DFT results

SevenNet-0 (machine-learned potential) gives CdPb5S6 (C2/m) a lowest optical phonon frequency at Γ (imaginary shown as negative) of 11.26 cm-1.
PET-MAD-S 1.6 (machine-learned potential) gives WC-type WN (+3.6% uniaxial strain along [1-100], other dimensions held) a lowest optical phonon frequency at Γ (imaginary shown as negative) of 357.0 cm-1.
PET-MAD-S 1.6 (machine-learned potential) predicts that ZrSrN2 (R-3m) has a lowest optical phonon frequency at Γ (imaginary shown as negative) of 101.6 cm-1.
PET-OMat-S (machine-learned potential) gives NiPtCoRu (Pmmm) a lowest optical phonon frequency at Γ (imaginary shown as negative) of 116.8 cm-1.
r2SCAN predicts that wurtzite InSb (-0.75% uniaxial strain along [1-100]) has a lowest optical phonon frequency at Γ (imaginary shown as negative) of 31.69 cm-1.
MACE-MPA-0 (machine-learned potential) gives SnTaBa2O6 (P4/mmm) a lowest optical phonon frequency at Γ (imaginary shown as negative) of -57.60 cm-1.
PET-OMAD-S (machine-learned potential) predicts that WTa4C5 (C2/m) has a lowest optical phonon frequency at Γ (imaginary shown as negative) of -52.61 cm-1.
SevenNet-0 (machine-learned potential) predicts that PbAl2ZrO6 (R32) has a lowest optical phonon frequency at Γ (imaginary shown as negative) of -218.8 cm-1.
MACE-MPA-0 (machine-learned potential) predicts that CsLiH2O2 (Pm) has a lowest optical phonon frequency at Γ (imaginary shown as negative) of -358.4 cm-1.
PET-OMat-S (machine-learned potential) gives NiRuSi (F-43m) a lowest optical phonon frequency at Γ (imaginary shown as negative) of 215.2 cm-1.
MACE-MPA-0+D3(BJ) (machine-learned potential) predicts that ordered Zr0.5Hf0.5O2 (P2_1/c) (-2.25% uniaxial strain along [001]) has a lowest optical phonon frequency at Γ (imaginary shown as negative) of 83.38 cm-1.
MEAM (force field) gives L12 PtFe3 (at 12 GPa) a lowest optical phonon frequency at Γ (imaginary shown as negative) of 159.0 cm-1.